First-principles data

Sr2AgIn [P21/m]
functional: r²SCAN
width of hyperbolic range: 0.00 eV
mean interband ε2 from 800 to 2500 nm: 32

TiVMoCo [P4mm]
functional: r²SCAN
width of hyperbolic range: 0.00 eV
mean interband ε2 from 800 to 2500 nm: 52